HfZrTi2Se8 (space group Cmm2) / SevenNet-0+D3(BJ) (machine-learned potential) / formation energy from the elements -1.10 eV/atom
BaFe2NbO6 (space group R3) / SCAN (remark: doubtful: it includes the strain energy of another functional's geometry) / formation energy from the elements -2.32 eV/atom
CsKHfF<sub>6</sub> (space group P3m1) / PET-MAD-S 1.6 (machine-learned potential) / formation energy from the elements -3.71 eV/atom
ordered InP<sub>0.4</sub>As<sub>0.6</sub> (space group R3m) / SevenNet-l3i5+D3(BJ) (machine-learned potential) / formation energy from the elements -0.18 eV/atom
Zr6AlSiC4 (space group P-6m2) / PET-MAD-S 1.6 (machine-learned potential) / formation energy from the elements -0.92 eV/atom
Au<sub>2</sub>FI (space group Amm2) / PBE+D3(BJ) / formation energy from the elements -0.33 eV/atom
VTaC<sub>2</sub> (space group P4/mmm) / PBE / formation energy from the elements -0.51 eV/atom
In3As2Sb (space group Cm) / PBEsol / formation energy from the elements -0.14 eV/atom
ordered TlGaSe<sub>0.5</sub>Te<sub>1.5</sub> (space group Fmm2) / PBEsol / formation energy from the elements -0.37 eV/atom
HfWCSn (space group R3m) / PBEsol / formation energy from the elements -0.32 eV/atom
Ni3Ir (space group Pmm2) / SevenNet-0 (machine-learned potential) / formation energy from the elements 0.01 eV/atom
HgZrH<sub>6</sub> (space group R-3m) / PBE (remark: doubtful: it includes the strain energy of another functional's geometry) / formation energy from the elements 0.06 eV/atom